DFT results

wurtzite GaN co-doped with Sr (8.33% of cation sites) and Hf (8.33% of cation sites) (stress-free, one quasi-random Ga40Sr4Hf4N48 cell) was studied in r2SCAN+rVV10 (remark: not checked against measurements), where its c-axis longitudinal acoustic velocity with piezoelectric stiffening equals 6.90 km/s.
Within DFT (LDA), wurtzite AlN with Ca on 25% of the cation sites and Sn on 25% of the cation sites (stress-free, one quasi-random Al24Ca12Sn12N48 cell) (remark: the gap is narrow, which makes responses unsure) is found to have a c-axis longitudinal acoustic velocity with piezoelectric stiffening of 7.41 km/s.